First-principles data

Q: What does r²SCAN give for Be at the bcc Mo Σ5 (310)[001] symmetric tilt GB (most open Mo substitutional site, solute coverage 1/0.78 nm⁻²) (remark: this method missed its lab check)?
A: The segregation energy ΔE_seg from a bulk Mo substitutional site (negative if bound) is 0.07 eV.